Task: estimate the DFT-PBE result for In on the Ca site (InCa) in Ca1 Cd1 Ge2 Li4 [No. 166] (1 out of 4).
Answer: substitutional energy 0.54 eV

Q: What does DFT (LDA) give for Se substituting for N in BaN2 [C2/c] (1 in 16) (remark: doubtful: it includes the strain energy of another functional's geometry)?
A: The substitutional energy is 1.66 eV.

Q: What does DFT-r2SCAN give for Sn on the Si site (SnSi) in chromium disilicide [No. 181] (1 out of 18)?
A: The substitutional energy is 2.79 eV.

Task: estimate the DFT-PBE result for Sn on the Si site (SnSi) (site 3 of 6) in C1 Ge5 Si6 [No. 8] (1 out of 18) (remark: doubtful: it includes the strain energy of another functional's geometry).
Answer: substitutional energy 0.60 eV